{"compound": "La2MgCo", "space_group": "No. 12", "method": "r²SCAN", "orbital-resolved DOS at EF for La 5d (eV⁻¹ per La atom)": 0.89, "orbital-resolved DOS at EF for La 4f (eV⁻¹ per La atom)": 0.083, "orbital-resolved DOS at EF for Co 3d (eV⁻¹ per Co atom)": 0.51}